Calculations on AlPTeSe₃ [P1, No. 1] with PBEsol+D3 yield a volume of 26 Å³ per atom.

Calculations on Cs₂SCl₄IBr [I4mm, No. 107] with GW (G₀W₀@HSE06) yield a calculated smallest direct gap of 3.833 eV.